First-principles data

When a (110)-oriented surface of Sc₅Co₄Cu intermetallic [P4/mmm] (slab thickness = 8.7 Å) is calculated with optB88-vdW, the electron work function is 3.32 eV.
We ran DFT (PBEsol) on a (110)-oriented surface of PtPd₄ intermetallic [I4/m] (slab thickness = 4.3 Å) and found that its electron work function is 4.92 eV.